Computed values

With r2SCAN, we obtain for a Zn atom (bonded to 5 O; 3.82 Å from the defect) at an O vacancy (charge +2; the missing O was bonded to 1 Ga and 3 Zn; nearest metals Ga at 2.3 Å, Zn at 2.6 Å, Zn at 3.1 Å, Zn at 3.5 Å and Ga at 3.6 Å) in amorphous InGaZnO4 with a low mass density of 5.53 g cm⁻³ (remark: such values missed their lab check; a learned potential made the glass) a quadrupole coupling C_Q of ⁶⁷Zn of -26.8 MHz and a field-gradient asymmetry η of 0.37.